When rhombohedral Sn4(PO4)3 in No. 161 is calculated with r²SCAN, the net spin moment (with spin-orbit coupling) is 1.00 μB per formula unit.
When orthorhombic Sr3Sb in No. 62 is calculated with r²SCAN+rVV10, the net spin moment (with spin-orbit coupling) is 0.99 μB per formula unit.
We ran r²SCAN on Ta2Ru3 in I4/mmm and found that its net spin moment (with spin-orbit coupling) is 0.37 μB per formula unit.
We ran r²SCAN on Ca3Ga3Sn2O12 in Ia-3d and found that its net spin moment (with spin-orbit coupling) is 1.00 μB per formula unit.
When tetragonal Hf2RuB2 in No. 127 is calculated with r²SCAN, the net spin moment (with spin-orbit coupling) is 0.05 μB per formula unit.
When cubic In6Ge2IrO8 in No. 225 is calculated with r²SCAN, the net spin moment (with spin-orbit coupling) is 0.46 μB per formula unit.
We ran r²SCAN on rhombohedral BiCd2HfO6 in No. 146 and found that its net spin moment (with spin-orbit coupling) is 0.91 μB per formula unit.
When Sc4AuC2S in P-6m2 is calculated with r²SCAN, the net spin moment (with spin-orbit coupling) is 0.52 μB per formula unit.
When Ni12ZnSn3 in P4/mmm is calculated with r²SCAN, the net spin moment (with spin-orbit coupling) is 2.09 μB per formula unit.
When rhombohedral Sc2BiTe in No. 160 is calculated with r²SCAN+rVV10, the net spin moment (with spin-orbit coupling) is 0.64 μB per formula unit.
We ran r²SCAN on cubic V6GaSb in No. 200 and found that its net spin moment (with spin-orbit coupling) is 1.07 μB per formula unit.
We ran r²SCAN on cubic Ti2IrAl in No. 216 and found that its net spin moment (with spin-orbit coupling) is 2.03 μB per formula unit.
When hexagonal Y3Sc3IrTe2 in No. 189 is calculated with r²SCAN, the net spin moment (with spin-orbit coupling) is 1.21 μB per formula unit.
When orthorhombic Sr6MgAu in No. 38 is calculated with r²SCAN, the net spin moment (with spin-orbit coupling) is 0.42 μB per formula unit.
When cubic Nb6InSb in No. 200 is calculated with r²SCAN, the net spin moment (with spin-orbit coupling) is 0.18 μB per formula unit.
We ran r²SCAN on monoclinic Ca8ZnSn2 in No. 12 and found that its net spin moment (with spin-orbit coupling) is 1.10 μB per formula unit.